Calculated properties

Compound; Space group; System; Method; Remark; Substitutional energy [eV]
tetragonal Ge9Si; I-4m2; P_Ge defect (site 2 of 5), 1 in 27; GGA-PBEsol; -; 0.54
Mg3S2Se; P-3m1; Te substituting for Se, 1 in 4; r²SCAN; doubtful: it includes the strain energy of another functional's geometry; 1.55
tetragonal ScCu2; I4/mmm; Pt_Cu defect, 1 in 18; revPBE; doubtful: it includes the strain energy of another functional's geometry; -1.68
trigonal CaMg2Bi2; P-3m1; In_Mg defect, 1 in 12; GGA-PBEsol; -; 1.18
monoclinic Mg2SSe; C2/m; P_S defect, under -2.4% of biaxial strain in the (11-20) plane ({110} on the underlying cubic axes), 1 in 9; GGA-PBEsol; doubtful; 2.95
3C-SiC; F-43m; B substituting for C, 1 in 27; MACE-MPA-0 (machine-learned potential); -; 1.71
tetragonal SnSi7; P-4m2; Al_Si defect (site 3 of 4), 1 in 28; GGA-PBE; -; 0.62
TiNbSi4; F222; Hf substituting for Ti, 1 in 6; GGA-PBE; doubtful: it includes the strain energy of another functional's geometry; 0.18
cubic Ag3Ga; Pm-3m; Si_Ga defect, 1 in 8; r²SCAN; doubtful; 0.77
2H-aluminum nitride; -; Pb_Al defect, under -1.5% of biaxial strain in the (0001) plane, 1 in 18; r²SCAN+rVV10; doubtful: it includes the strain energy of another functional's geometry; 7.39
D022 titanium trialuminide; -; Zr_Ti defect, 1 in 9; GGA-PBEsol; -; -0.14
trigonal Mo2SSeTe2; P3m1; Bi_Te defect (site 1 of 2), 1 in 8; PET-OMAD-S (machine-learned potential); doubtful: it includes the strain energy of another functional's geometry; 0.79
orthorhombic Ba2SrHf3O9; Cmmm; F_O defect (site 4 of 4), 1 in 18; SevenNet-l3i5+D3(BJ) (machine-learned potential); -; 0.33
Hf5NbC6; P-3m1; W substituting for Nb, 1 in 4; PET-MAD-S 1.6 (machine-learned potential); -; 1.56
TaMoS4; P-6m2; I substituting for S (next to 3 Ta), 1 in 16; PBE+D3(BJ); -; 0.60
trigonal InAl3N4; P3m1; Cd_In defect, 1 in 4; SevenNet-l3i5 (machine-learned potential); -; 1.67